A C atom (in C9H17HfN2; bonded to H, 2 C and Hf; one of 5 alike) of reacted HfCp(NMe2)3 (split into C9H17HfN2 (on Mo and O) and C2H6N (on Mo)) on Mo(110), with half a layer of O in threefold hollows (2×1) (coverage 0.89 per nm²) was studied in PBEsol ΔSCF on r²SCAN+rVV10 geometries (remark: its lab check passed, but had no case like this; other products may be lower), where its Fermi-referenced C 1s XPS binding energy calibrated to a single measured peak equals 284.82 eV.